r²SCAN predicts that Ga substituting for Si (site 1 of 3) in Ca2Pt3ZnSi4 [C222] (1 in 12) has a density of states N(E) averaged over approximately EF ± 0.4 eV of 0.375 states/eV per atom.
rMS-RPBEl predicts that Ge6InTe8 [R-3, #148] has a density of states N(E) averaged over approximately EF ± 0.4 eV of 0.356 states/eV per atom.
r²SCAN predicts that Sc3Au2Ga4 [C2/m] has a density of states N(E) averaged over approximately EF ± 0.4 eV of 0.460 states/eV per atom.
r²SCAN predicts that Au2CuSn3 [P312, #149] has a density of states N(E) averaged over approximately EF ± 0.4 eV of 0.359 states/eV per atom.
r²SCAN predicts that the neutral Sn_i defect in Pt2Se8SnTi [C2/m, #12] (24 atoms per supercell) has a density of states N(E) averaged over approximately EF ± 0.4 eV of 0.274 states/eV per atom.
MS-PBEl predicts that Sc5Se4S [Immm] has a density of states N(E) averaged over approximately EF ± 0.4 eV of 0.588 states/eV per atom.
vdW-DF2 predicts that the Co_Ni defect (site 2 of 3) in Ni6Pd [R-3m, #166] (4.17% Co-doped) has a density of states N(E) averaged over approximately EF ± 0.4 eV of 1.490 states/eV per atom, a spin polarization near the Fermi level of -58.64 %, a M_tot per cell of 16.16 μB and a largest atomic spin magnetic moment of 1.679 μB.
GGA-PBEsol predicts that W2IrRh5 [Amm2] has a density of states N(E) averaged over approximately EF ± 0.4 eV of 0.676 states/eV per atom, a polycrystalline shear modulus in the Voigt-Reuss-Hill approximation of 166.2 GPa, a modulus of elasticity (Hill average) of 427.4 GPa, a Voigt-Reuss-Hill Poisson ratio ν_VRH of 0.285, a polycrystalline longitudinal elastic wave velocity vl of 5.881 km s⁻¹ and an isotropic aggregate VS of 3.222 km s⁻¹.
GGA-PBEsol gives the neutral In_Co defect in Co2In3Zr3 [P31m, #157] (24 atoms per supercell) a density of states N(E) averaged over approximately EF ± 0.4 eV of 0.564 states/eV per atom.
HSE03 gives CuZnAs [F-43m] a density of states N(E) averaged over approximately EF ± 0.4 eV of 0.194 states/eV per atom.
r2SCAN+rVV10 predicts that the neutral Ta_Ni defect (12-fold site) in As2Ni7Ta [I4/mmm, #139] (50 atoms per supercell) has a density of states N(E) averaged over approximately EF ± 0.4 eV of 0.587 states/eV per atom.
HSE gives AlV3W2 [P4/mmm, #123] (remark: doubtful: the average over energy may be far from the value at the Fermi level itself, and can even change the other way) a density of states N(E) averaged over approximately EF ± 0.4 eV of 0.526 states/eV per atom.
OFR2 gives LaO6SrTi2 [I-42m, #121] a density of states N(E) averaged over approximately EF ± 0.4 eV of 0.295 states/eV per atom.
mTASK predicts that the neutral Ag_Zn defect (next to 11 Zn) in AgHfZn14 [Amm2, #38] (32 atoms per supercell) has a density of states N(E) averaged over approximately EF ± 0.4 eV of 0.252 states/eV per atom.
vdW-DF-cx gives the In_Si defect in ordered LaNiGe0.5Si0.5 [P4mm, #99] (on 1 of 4 sublattice sites) a density of states N(E) averaged over approximately EF ± 0.4 eV of 0.845 states/eV per atom.
GGA-PBEsol gives the In_Sn defect (site 3 of 3) in Se6Sn5 [C2/m, #12] (20% In-doped) a density of states N(E) averaged over approximately EF ± 0.4 eV of 0.361 states/eV per atom.